MnPdP(1 0 0) slab [P4/nmm], 9.1 Å film; optB88-vdW; net magnetic moment μ: 0.87 μB per atom